Formula & Symmetry & Method & Density of states within about 0.2 eV of the Fermi level [states/eV per atom] \\
\hline
MgAuZn$_{2}$Se$_{4}$ & I$\bar{4}$2m, No. 121 & PBEsol & 0.581 \\